Computed values

compound	symmetry	case	method	result
ordered Hg0.4Zn0.6S0.6Te0.4	R3m, no. 160	-	vdW-DF3-opt1	volume 25 Å³/atom
MoS3	Imma, no. 74	+2% biaxial strain parallel to (001), zero out-of-plane strain	DFT-HSE06	theoretical band gap 0.0 eV